First-principles data

We ran r2SCAN on CdInTlGeTe4 in I222 (remark: doubtful) and found that its me* is 0.35 m₀.

When AgCo6Ni in P4/mmm (external pressure of 9 GPa) is calculated with optPBE-vdW, the near-Fermi-level density of states (DOS, window half-width ≈ 0.2 eV) is 1.179 states/eV per atom, the spin polarisation in the vicinity of the Fermi level is -75.94 % and the highest spin magnetic moment among all atomic sites is 1.633 Bohr magnetons.

When C6H6N2OS2 in P21 is calculated with r2SCAN+D3(BJ), the calculated bandgap is 1.95 eV.

We ran HSE06 on Sn2CuV in P4/mmm (remark: not the ground state; doubtful: it includes the strain energy of another functional's geometry) and found that its E_form is 0.24 eV/atom.

We ran PBEsol+D3(BJ) on C6H9N3S2 in P21 (external pressure of 1.5 GPa) and found that its me* is 1.93 m₀.

When Hf3Te2 in I4/mmm is calculated with r2SCAN+D3(BJ), the V/N is 24.6 Å³ per atom.

We ran r2SCAN on Al5Rh2Ti in Cm and found that its shortest Ti nearest-neighbour distance is 2.680 Å and its maximum distance from Ti to its first-shell neighbors is 3.369 Å.

When In3BN2P2 in P3m1 (external pressure of 6 GPa) is calculated with TM, the V/N is 16.0 Å³ per atom.

When BiIn5Ag2Ni2 in P3m1 is calculated with HSE06, the calculated bandgap is 0.00 eV.

When MnFeSb2O8 in Cmmm is calculated with PBEsol, the near-Fermi-level density of states (DOS, window half-width ≈ 0.4 eV) is 0.311 states/eV per atom, the spin polarisation in the vicinity of the Fermi level is -45.05 % and the highest spin magnetic moment among all atomic sites is 3.770 Bohr magnetons.

We ran HSE06 on Sr3GeO5 in P-43m and found that its E_form is -2.60 eV/atom.

When Ca2CdSbBi in Cmc21 is calculated with MACE-MPA-0 (machine-learned potential), the E_form is -0.73 eV/atom.